Y5Ir2Sb (Fmmm), neutral Ir-on-Sb antisite, 32-atom cell by BEEF-vdW -> electronic density of states near the Fermi level (within about 0.4 eV) 0.873 states/eV per atom
Fe1 Zn2 (Cmcm) by HISS -> electronic density of states near the Fermi level (within about 0.2 eV) 0.263 states/eV per atom, spin polarisation of the electronic states near the Fermi level -15.45 %, max. atomic spin moment ms 2.960 μ_B
Bi1 Mg2 Na3 O6 (C2/m), neutral Li interstitial defect (Li_i), simulation box of 36 atoms by r²SCAN -> maximum atomic displacement in the host lattice 0.336 angstrom
Al1 Ge1 O3 (P-31m), (10-10) surface plane, 12.6 Å thick film by GGA-PBEsol -> ionization energy 6.63 eV